Calculated properties

Task: estimate the hybrid DFT (HSE06) result for Ru<sub>2</sub>Si (Pnma, No. 62) (remark: not checked against measurements).
Answer: ballistic conductance per unit area across the (111) plane 0.631 ×10¹⁵ S/m² and ⟨G/A⟩ in the ballistic limit, averaged over all plane normals 0.588 ×10¹⁵ S/m²

Task: estimate the LAK result for delta-Ni<sub>5</sub>Ga<sub>3</sub> (crystal structure from r2SCAN, cell edges c, a, b in order of increasing length).
Answer: ballistic conductance per unit area across the (111) plane 0.573 ×10¹⁵ S/m²

Task: estimate the DFT (r2SCAN) result for Zr<sub>5</sub>Pb<sub>3</sub>Te (P6<sub>3</sub>/mcm, No. 193) (after r2SCAN structural relaxation).
Answer: ballistic conductance per unit area across the (0001) plane 0.210 ×10¹⁵ S/m², ballistic conductance per unit area across the (10-10) plane 0.144 ×10¹⁵ S/m², ballistic conductance per unit area across the (11-20) plane 0.146 ×10¹⁵ S/m² and ballistic conductance per unit area across the (10-11) plane 0.191 ×10¹⁵ S/m²

Q: What does hybrid DFT (HSE06) give for Rh4Pb5 (Fmmm) (r2SCAN structure, axes a < b < c)?
A: The ballistic conductance per unit area across the (111) plane is 0.245 ×10¹⁵ S/m².

Q: What does hybrid DFT (HSE06) give for Y<sub>2</sub>Ni<sub>2</sub>In (Cmmm, No. 65) (crystal structure from r2SCAN, cell edges c, a, b in order of increasing length)?
A: The ballistic conductance per unit area across the (111) plane is 0.628 ×10¹⁵ S/m².

Task: estimate the LAK result for CaF2-type platinum dialuminide (remark: not checked against measurements).
Answer: ballistic conductance per unit area across the (001) plane 0.928 ×10¹⁵ S/m², ballistic conductance per unit area across the (110) plane 0.899 ×10¹⁵ S/m², ballistic conductance per unit area across the (111) plane 0.927 ×10¹⁵ S/m² and ⟨G/A⟩ in the ballistic limit, averaged over all plane normals 0.917 ×10¹⁵ S/m²

Q: What does DFT (PBEsol) give for TaFeP (Pnma, No. 62) (r2SCAN-relaxed structure, b < a < c)?
A: The ballistic conductance per unit area across the (111) plane is 0.206 ×10¹⁵ S/m².

Q: What does r2SCAN+SOC give for Na2PdH2 (I4/mmm) (r2SCAN structure)?
A: The ballistic conductance per unit area across the (001) plane is 0.0246 ×10¹⁵ S/m², the ballistic conductance per unit area across the (100) plane is 0.112 ×10¹⁵ S/m², the ballistic conductance per unit area across the (110) plane is 0.117 ×10¹⁵ S/m², the ballistic conductance per unit area across the (101) plane is 0.107 ×10¹⁵ S/m² and the ballistic conductance per unit area across the (111) plane is 0.115 ×10¹⁵ S/m².